DFT results

[r2SCAN] ZnSc2O4 (Fd-3m): bulk modulus = 165 GPa
[PBEsol] murdochite-type Ni₆MnO₈ (Fm3̄m): bulk modulus = 188 GPa
[r²SCAN+rVV10] Na₂AuSb (Cmcm): bulk modulus = 30 GPa
[r2SCAN] In₂Cr₃O₈ (C2/m): bulk modulus = 188 GPa